{"compound": "reaction Mo(N(CH3)2)(NH3)* → Mo(N(CH3)2)(NH2)* + H* on Mo/N-terminated β-Mo2N(001)", "method": "rev-vdW-DF2", "N-H bond length in the transition state (breaking bond) [Å]": 1.34, "transition-state imaginary-mode wavenumber with immobile slab atoms, sign dropped [cm-1]": 1143, "Bader charge on the adsorbate in the transition state (net) [e]": -0.33, "ZPE correction to E_a,fwd [eV]": -0.17}
{"compound": "the reaction CH3NH2* → CH3NH* + H* on N/Ti-terminated TiN(100)", "method": "rev-vdW-DF2", "N-H bond length in the transition state (breaking bond) [Å]": 1.53, "transition-state imaginary-mode wavenumber with immobile slab atoms, sign dropped [cm-1]": 441, "Bader charge on the adsorbate in the transition state (net) [e]": -0.13, "ZPE correction to E_a,fwd [eV]": -0.19}